Simulation summary

Task: estimate the r2SCAN result for NiPd2Te2 in Ibam.
Answer: mean phonon frequency ⟨ω⟩ for Ni atoms 174 cm^-1, mean phonon frequency ⟨ω⟩ for Pd atoms 98 cm^-1 and mean phonon frequency ⟨ω⟩ for Te atoms 122 cm^-1

Task: estimate the r²SCAN+rVV10 result for AgInTeSe in I212121.
Answer: root mean square displacement (RMSD) of Ag along the crystallographic a axis at 298 K 0.218 Å, root mean square displacement (RMSD) of Ag along the crystallographic b axis at 298 K 0.198 Å, Ag c-axis RMS displacement at 298 K 0.198 Å, root mean square displacement (RMSD) of In along the crystallographic a axis at 298 K 0.140 Å, root mean square displacement (RMSD) of In along the crystallographic b axis at 298 K 0.144 Å and In c-axis RMS displacement at 298 K 0.136 Å

Task: estimate the r2SCAN result for Ca4PtO6 in R-3c.
Answer: percentage lattice strain Δa/a at 1% volume dilatation 0.39 and per cent change in c-axis length for a unit-cell volume change of 1 per cent 0.21

Task: estimate the PBEsol+SOC result for maldonite (Au2Bi).
Answer: superconducting T_c for a Coulomb pseudopotential of 0.10 1.0 K and superconducting T_c for a Coulomb pseudopotential of 0.16 0.40 K

Q: What does r2SCAN give for A-type Y2O3 in P-3m1?
A: The peak center of the strongest Raman line is 503 cm^-1, the % of total integrated Raman intensity in the dominant peak is 47, the absolute Raman efficiency of the dominant peak is 120 ×10⁻⁹ per cm per sr, the Raman scattering efficiency dS/dΩ summed over all modes is 250 ×10⁻⁹ per cm per sr and the average high-frequency dielectric constant ε_∞ is 4.11.
Experiment gives Y2O3 (Ia-3) an electronic permittivity of 3.64.

Q: What does HSE06+SOC give for free holes in WSiO5 in C2/c?
A: The S at carrier concentration 1e+18 cm⁻³ and T = 300 K is 713 uV/K, the S at carrier concentration 1e+19 cm⁻³ and T = 300 K is 515 uV/K, the S at carrier concentration 1e+20 cm⁻³ and T = 300 K is 318 uV/K and the S at carrier concentration 1e+21 cm⁻³ and T = 300 K is 135 uV/K.

Q: What does HSE06+SOC give for holes in MgIn2Se2S2 in R-3m?
A: The S at carrier concentration 1e+18 cm⁻³ and T = 900 K is 804 uV/K, the S at carrier concentration 1e+19 cm⁻³ and T = 900 K is 605 uV/K, the S at carrier concentration 1e+20 cm⁻³ and T = 900 K is 407 uV/K and the S at carrier concentration 1e+21 cm⁻³ and T = 900 K is 211 uV/K.

Task: estimate the r²SCAN+rVV10 result for ordered Ba0.75Sr0.25Te in Cmmm (at 600 K).
Answer: upper cut-off frequency enclosing 50% of the integrated spectral thermal conductivity κ(ω) for 100 nm grains 49 cm^-1 and upper cut-off frequency enclosing 90% of the integrated spectral thermal conductivity κ(ω) for 100 nm grains 81 cm^-1